First-principles data

formula, system, method, remark, result
GaAs (space group F-43m) doped with Ca to 1.4×10²¹ cm⁻³ (6.25% substitution of Ga), "regularly spaced neutral dopants, constrained to the pristine r2SCAN cell, no SO coupling", TASK on r2SCAN geometries, the same calculation in HSE06 missed its lab check, theoretical change in the band gap (undoped host with as many holes in jellium) 0.013 eV; rise of the absorption edge (undoped host with as many holes in jellium) 0.648 eV; optical effective mass (undoped host with as many holes in jellium) 0.429 m_e; unscreened plasma energy (undoped host with as many holes in jellium) 2.10 eV
reaction AlCl3* + NiCl2* → AlCl4* + NiCl* on the Al-terminated Ni2Al3(10-11) surface, -, r2SCAN+rVV10//rev-vdW-DF2, the same calculation in rev-vdW-DF2 missed its lab check, activation barrier from the separately adsorbed reactants 1.23 eV